DFT results

Calculations on the second transition state in the aqueous cleavage of the In-Sb bond of InCl2(H2O)-SbH2 (a cluster model of InSb) by HBr (3 further explicit waters, etchant at 1 mol/L, its parts already together, a path on which the metal first binds the new group; at this point: H transfer) with ωB97M-V/SMD//B3LYP-D4 yield an In-Sb WBO (bond to leaving group) of 0.81, an intrinsic atomic orbital (IAO) charge on the In center of 0.89 e and a charge of the departing Sb atom in the intrinsic atomic orbital basis of 0.48 e.
Calculations on the gas-phase reaction SiMe3(CF3) → SiMe3 + CF3 with r2SCAN-D4//PBE0-D3(BJ) yield a bond strength as the dissociation enthalpy at T = 298 K of 358.6 kJ mol⁻¹.